r²SCAN predicts that orthorhombic Ru2Sc7Te2(010) surface (space group No. 44) has an electron work function of 3.88 eV.